With r²SCAN+rVV10, we obtain for a surface O atom (bonded to 3 La, and to Hf of the adsorbate; 0.3 Å below the adsorbate-free surface's top heavy atom) beside the adsorbed product of the step O-H* + O-Hf(C5H5)(NMe2)2* → (O)2Hf(C5H5)(NMe2)* + HNMe2 (earlier: HfCp(NMe2)3 binds at O-H and loses NMe2 as HNMe2) on La2O3(0001) (hexagonal, hydroxylated, 10.0 OH/nm²) (0.83 nm⁻² coverage) (remark: one of several forms of this termination; the surface is metastable, as it has a lower form; the product may have lower forms) a shortest bond length O-La of 2.49 Å, a longest bond length O-La of 2.97 Å and a bond length O-Hf (to the adsorbate) of 1.93 Å.